- AlZn2CuTe4 [Pnma, #62], point defect Sb(Te): the study of a defect (r2SCAN+rVV10, along one configuration coordinate) defect electron-phonon coupling strength (Huang-Rhys S) 6.8
- phoenicochroite (CrPb2O5), point defect Tl(Pb): r²SCAN defect electron-phonon coupling strength (Huang-Rhys S) 20.3, width of the acceptor-related luminescence band at room temperature 0.52 eV